First-principles data

## FeCoNi3 in P3m1
HSE12 results
D(E) averaged from about 0.4 eV below to about 0.4 eV above E_F: 0.359 states/eV per atom
DOS spin polarization near E_F: -46.12 %
maximum site-projected spin moment: 3.147 Bohr magnetons

## MgAl2Se4 in No. 111, neutral Al-on-Mg antisite, supercell of 28 atoms
GGA-PBEsol results
remark: doubtful
net μ_spin per cell: 0.391 Bohr magnetons
maximum site-projected spin moment: 0.007 Bohr magnetons